The reaction O-H* + Zr(NMe2)4 → O-Zr(NMe2)3* + HNMe2 (first ligand exchange) on amorphous SiO2 with 4.1 OH per nm² (1.45 nm² cell) was studied in r2SCAN+rVV10 (remark: one patch of a glass that a learned potential made; other bonds change too), where its length of the new zirconium–oxygen bond in the reaction product equals 2.44 Å.